Simulation summary

RuRhNi2Al4 (R-3m, No. 166) / r2SCAN (remark: doubtful: it includes the strain energy of another functional's geometry) / formation energy: -0.8 eV atom⁻¹
Li3Cr2SbO6 (C2/m, No. 12) / PBE+U / magnetic moment: 0.0 Bohr magnetons per atom
Sr2AlTaO6 (P4/mmm, No. 123) / PBEsol / bulk modulus B0: 181 GPa
InGaAl4N6 (Cm) / PET-OMAD-S+D3(BJ) (machine-learned potential) / mean atomic volume: 11 Å³/atom